Simulation summary

baddeleyite-type niobium oxynitride
functional: optB86b-vdW
net spin moment: 0.00 μ_B/atom

YMg4Pd in Pmma, #51
functional: r²SCAN with the coupling to phonons
Sommerfeld constant from r2SCAN with any spin-orbit coupling correction included: 9.42 mJ/(mol K²)

HoPtAl in Pnma
functional: r2SCAN
cell volume per atom: 19.2 Å3/atom

NbI2Br2 in Immm, temperature: 900, carriers: holes, doping: 19
functional: r²SCAN's bands with HSE06+D3's correction to the gap (with spin-orbit coupling)
theoretical energy gap including spin-orbit interaction: 1.60 eV

monoclinic GaAlO3 in C2/m, #12
functional: HSE06
cell volume per atom: 9.8 Å3/atom

(011)-oriented Hf3GaC surface in Cmcm, #63
functional: r2SCAN
surface energy σ: 2.09 J m-2

(210)-oriented calcium manganate surface in Pnma, #62
functional: r²SCAN+U
surface energy σ: 1.60 J m-2

Ta4SeS in P4mm, #99
functional: r²SCAN+D4
bulk modulus B: 83 GPa

Rb2HgSnTe4 in I-42m, #121
functional: r2SCAN
bulk modulus B: 17 GPa

ThNbSi3 in P63/mmc
functional: r2SCAN
bulk modulus B: 140 GPa

Sc6ZrS8 in Fm-3m, #225
functional: r2SCAN
300 K resistivity of 8-nm-wide square nanowires from r2SCAN, corrected for spin-orbit interaction where applicable: 66.8 μΩ·cm
electron Drude lifetime τD at T = 300 K from r2SCAN, with spin–orbit correction if any: 4.0 fs
phonon-limited resistivity at 77 K from the Ziman formula (r2SCAN, including any spin-orbit correction): 10.39 μΩ·cm
bare plasma frequency from the r2SCAN functional, after any correction for spin-orbit effects: 4.53 eV
phonon-limited (1/ρ)(dρ/dT) at T = 300 K: 0.358 % per K
resistivity anisotropy ρ_max/ρ_min (r2SCAN, with any spin-orbit correction): 1.00

NbMo3 in Fm-3m, (111) surface
functional: r²SCAN+rVV10
surface energy σ: 3.56 J m-2